First-principles data

HSE06 on r²SCAN geometries run on amorphous InGaZnO_x (In/Ga/Zn molar ratio 2/1/1), O vacancy holding one H (charge 0; as H on metal; the missing O was bonded to 3 In and 1 Ga; nearest metals In at 1.8 Å, In at 2.4 Å, Ga at 2.5 Å, In at 3.5 Å and In at 3.6 Å) (remark: not checked against measurements; a learned potential made the glass; this form is never the stable one in HSE06) finished: standard deviation σ of the entire In, Ga and H hyperfine pattern in ESR = 45.0 mT, overall ESR hyperfine broadening from In, Ga and H nuclei (standard deviation σ, single dominant nucleus excluded) = 14.9 mT, normalized participation ratio of the spin density (~170-atom cell) = 0.037
HSE06 on r²SCAN geometries run on amorphous InGaZnO4 with a low mass density of 5.53 g cm⁻³, O vacancy (charge +1; the missing O was bonded to 3 In and 1 Ga; nearest metals Ga at 1.8 Å, In at 2.3 Å, In at 2.5 Å, In at 2.7 Å and Ga at 3.3 Å) (remark: not checked against measurements; a learned potential made the glass; this form is never the stable one in HSE06) finished: standard deviation σ of the entire In, Ga and H hyperfine pattern in ESR = 116.9 mT, overall ESR hyperfine broadening from In, Ga and H nuclei (standard deviation σ, single dominant nucleus excluded) = 12.1 mT, normalized participation ratio of the spin density (~170-atom cell) = 0.024